{"formula": "tetragonal ordered Hf0.5Zr0.5SiO4", "sg": "I-4m2", "case": "bismuth atom occupying a silicon lattice site (Bi_Si) (site 1 of 2), 1 in 6", "xc": "GGA-PBEsol", "cell spin magnetic moment [μ_B]": 0.999, "largest on-site spin moment [μ_B]": 0.252}
{"formula": "CdI2-type hafnium(IV) sulfide", "case": "lutetium atom occupying a hafnium lattice site (Lu_Hf), under +3% of biaxial strain in the (0001) plane, 1 in 9", "xc": "PBE+D3(BJ)", "remark": "doubtful", "cell spin magnetic moment [μ_B]": 0.456, "largest on-site spin moment [μ_B]": 0.021}
{"formula": "HfZrO4", "sg": "P-4m2", "case": "N substituting for O (10-fold site), 3.12% N", "xc": "LDA", "cell spin magnetic moment [μ_B]": 1, "largest on-site spin moment [μ_B]": 0.409}
{"formula": "trigonal LuGaO3", "sg": "P3m1", "case": "zirconium atom occupying a lutetium lattice site (Zr_Lu), under -3.6% of biaxial strain in the (0001) plane (on the ordered crystal's own axes), 14.3% Zr", "xc": "GGA-PBEsol", "remark": "doubtful", "cell spin magnetic moment [μ_B]": 0.331, "largest on-site spin moment [μ_B]": 0.017}
{"formula": "cubic Na3CaYSe4", "sg": "P-43m", "case": "neutral yttrium vacancy defect (v_Y), 36-atom cell", "xc": "GGA-PBE", "cell spin magnetic moment [μ_B]": 3, "largest on-site spin moment [μ_B]": 0.324}
{"formula": "Cd2Sn3O8", "sg": "C2/m", "case": "neutral Cd vacancy, 26-atom cell", "xc": "LDA", "cell spin magnetic moment [μ_B]": 2, "largest on-site spin moment [μ_B]": 0.397}
{"formula": "monoclinic ordered Al0.5Ga0.5B2N3", "sg": "Pm", "case": "germanium atom occupying a boron lattice site (Ge_B) (site 1 of 4), 1 in 8", "xc": "GGA-PBEsol", "remark": "doubtful", "cell spin magnetic moment [μ_B]": 0.440, "largest on-site spin moment [μ_B]": 0.036}
{"formula": "SrFe4Sb12", "sg": "Im-3", "case": "Ru substituting for Fe, 25% Ru", "xc": "revPBE", "cell spin magnetic moment [μ_B]": 1.968, "largest on-site spin moment [μ_B]": 0.874}
{"formula": "NaLiCr2O4", "sg": "P-1", "case": "neutral Cr vacancy, 32-atom cell", "xc": "GGA-PBE", "cell spin magnetic moment [μ_B]": 2, "largest on-site spin moment [μ_B]": 2.292}
{"formula": "GaAl3Sb4", "sg": "R3m", "case": "Hg substituting for Ga, 1 in 4", "xc": "LDA", "remark": "doubtful", "cell spin magnetic moment [μ_B]": 0.455, "largest on-site spin moment [μ_B]": 0.097}
{"formula": "diamond (carbon)", "case": "neutral hydrogen interstitial (H_i), 32-atom cell", "xc": "r²SCAN+D4", "cell spin magnetic moment [μ_B]": 1, "largest on-site spin moment [μ_B]": 0.136}
{"formula": "GaAl3O6", "sg": "R3", "case": "Si substituting for Al (site 1 of 3), 16.7% Si", "xc": "PBE+D3(BJ)", "remark": "doubtful", "cell spin magnetic moment [μ_B]": 0.440, "largest on-site spin moment [μ_B]": 0.078}
{"formula": "trigonal MgCd3Zn2S6", "sg": "P3m1", "case": "indium atom occupying a zinc lattice site (In_Zn) (site 2 of 2), 1 in 6", "xc": "GGA-PBE", "remark": "doubtful: the moment doesn't fit the electron count, so bands are partly filled on this k-mesh", "cell spin magnetic moment [μ_B]": 0.778, "largest on-site spin moment [μ_B]": 0.200}
{"formula": "α-cristobalite germanium oxide", "sg": "P4_12_12", "case": "aluminum atom occupying a germanium lattice site (Al_Ge), 1 in 8", "xc": "PBE+D3", "cell spin magnetic moment [μ_B]": 1, "largest on-site spin moment [μ_B]": 0.121}
{"formula": "tetragonal SrMnSbF", "sg": "P4/nmm", "case": "aluminum atom occupying a manganese lattice site (Al_Mn), 1 in 8", "xc": "GGA-PBEsol", "remark": "doubtful: the moment doesn't fit the electron count, so bands are partly filled on this k-mesh", "cell spin magnetic moment [μ_B]": 4.219, "largest on-site spin moment [μ_B]": 3.554}
{"formula": "monoclinic ordered GaP0.2As0.8", "sg": "Cm", "case": "neutral arsenic vacancy defect (v_As) (site 1 of 4), 30-atom cell", "xc": "WC", "remark": "doubtful", "cell spin magnetic moment [μ_B]": 0.422, "largest on-site spin moment [μ_B]": 0.037}